DFT results

formula; symmetry; functional; formation enthalpy [eV/atom]
maslovite (PtBiTe); -; r2SCAN+rVV10; -0.37
Cu₃LaSe₃; Pnma; HSE06+D3; -0.99